r2SCAN meta-GGA predicts that a V_As defect in the vicinity of the interface between Al2O3 and the Ga-terminated (001) surface of GaAs (1.7 Å into the GaAs from interface 1, the upper cation-terminated (001) face of GaAs against Al2O3) (remark: one site in one model; the defect moves or rebonds away from this site; includes a wider rearrangement of the stack; the same calculation in HSE06 missed its lab check) has a Fermi level position above the GaAs VBM where the stable charge state changes between -1 and -3 of 0.77 eV.